First-principles data

reaction Rh(EtCp)(cod)* → Rh(cyclo[CH2CH2CHCHCH2CHCHCH])(EtCp)* + H* on Rh(111) precovered with 5.7 NH per nm², 1.57 nm² cell, cod: 1,5-cyclooctadiene by optB88-vdW//rev-vdW-DF2 (remark: the same calculation in rev-vdW-DF2 missed its lab check on clean surfaces' barriers) → intrinsic activation energy of the surface step, from the adsorbed reactant 1.24 eV
surface reaction CH3N(CH2)CH3* → CH3N(CH)CH3* + H* on aluminum-terminated D023-ZrAl3(110) by optB88-vdW//rev-vdW-DF2 (remark: the same calculation in rev-vdW-DF2 missed its lab check) → intrinsic activation energy of the surface step, from the adsorbed reactant 1.42 eV
reaction Hf(N(CH3)2)2(NH2)(Cp)* → Hf(N(CH3)2)2Cp(NH)* + H* on Hf/N-terminated HfN(100) by rev-vdW-DF2 (remark: this method missed its lab check; the barrier may be too low, as DFT didn't follow the whole path) → intrinsic activation energy of the surface step, from the adsorbed reactant 0.89 eV
reaction Si2H6* → 2 SiH3* on Co/Si-terminated CoSi(100) precovered with 3.2 Me-amd per nm², 1.56 nm² cell, Me-amd: N,N'-dimethylacetamidinate by RPBE//rev-vdW-DF2 (remark: it may split as it lands; the layer has a lower arrangement that the search missed; the saddle has no imaginary mode on a rigid slab; the reactant is unbound in this method, so this means little) → intrinsic activation energy of the surface step, from the adsorbed reactant 0.40 eV
dissociation of Al(CH3)3* into Al(CH3)2* and CH3* on the Al-terminated Al3Ta(110) slab precovered by N(CH3)2 at 3.6 per nm², cell cross-section 1.4 nm^2 by r2SCAN+rVV10//rev-vdW-DF2 (remark: the same calculation in rev-vdW-DF2 missed its lab check on clean surfaces' barriers; it may split as it lands; the saddle has no imaginary mode on a rigid slab; the layer rearranges into a higher form than its reference, and a lower one may exist; the barrier may be too low, as DFT didn't follow the whole path; the saddle is mainly another motion than the bond's breaking) → intrinsic activation energy of the surface step, from the adsorbed reactant 0.76 eV
the reaction Si(CH3)(N(C(CH3)(NCH3))(CH3))* → SiN(C(CH3)(NCH3))(CH3)* + CH3* on Ni(111) by RPBE//rev-vdW-DF2 → intrinsic activation energy of the surface step, from the adsorbed reactant 0.96 eV
dissociation of adsorbed MoOCl4 into adsorbed MoOCl3 and Cl on H-covered, Si-terminated tetragonal MoSi2(112) (7.3 H nm⁻²), cell cross-section 1.24 nm^2 by r2SCAN+rVV10//rev-vdW-DF2 (remark: the same calculation in rev-vdW-DF2 missed its lab check on clean surfaces' barriers; the layer rearranges into a higher form than its reference, and a lower one may exist; the saddle has no imaginary mode on a rigid slab; the surface itself rearranges) → intrinsic activation energy of the surface step, from the adsorbed reactant 0.13 eV
the reaction SiH2SiH2* → 2 SiH2* on Sc/Si-terminated ScSi(010) (axes c < a < b) by rev-vdW-DF2 (remark: this method missed its lab check) → intrinsic activation energy of the surface step, from the adsorbed reactant 0.68 eV
dissociation of adsorbed NiCl2 into NiCl* and Cl* on Ni-terminated δ-Ni2Si(100) (lattice parameters b < a < c) bearing 13.4 Si atoms per nm², cell cross-section 1.05 nm^2 by r2SCAN+rVV10//rev-vdW-DF2 (remark: the same calculation in rev-vdW-DF2 missed its lab check on clean surfaces' barriers; the surface itself rearranges; it may split as it lands; the saddle is mainly another motion than the bond's breaking) → intrinsic activation energy of the surface step, from the adsorbed reactant 0.16 eV
elementary step MoOCl3* → MoOCl2* + Cl* on CH3-covered Mo(110) with 7.1 preadsorbed CH3 per nm², cell cross-section 1.12 nm^2 by optB88-vdW//rev-vdW-DF2 (remark: the same calculation in rev-vdW-DF2 missed its lab check on clean surfaces' barriers; the layer rearranges into a higher form than its reference, and a lower one may exist; the barrier may be too high, as the path starts above the reactants' lowest state; the saddle has no imaginary mode on a rigid slab; an earlier saddle may be higher) → intrinsic activation energy of the surface step, from the adsorbed reactant 1.09 eV
decomposition of *Ir(CH2CHCH2)3 to *Ir(CH2CHCH2)2 and *CH2CHCH2 on CH3C-modified Ir(111) (CH3C coverage 3.7 nm⁻²), cell cross-section 1.61 nm^2 by r2SCAN+rVV10//rev-vdW-DF2 (remark: the same calculation in rev-vdW-DF2 missed its lab check on clean surfaces' barriers) → intrinsic activation energy of the surface step, from the adsorbed reactant 1.08 eV, reverse activation barrier from the separately adsorbed products 4.04 eV, transition-state energy relative to the gas-phase reactant 0.07 eV
reaction Al(dmap)Cl* → Al(dmap)* + Cl* on Al/Cu-terminated η2-CuAl(001) (axes b < c < a), dmap: 1-dimethylamino-2-propoxide by rev-vdW-DF2 (remark: this method missed its lab check; the saddle has no imaginary mode on a rigid slab) → intrinsic activation energy of the surface step, from the adsorbed reactant 0.42 eV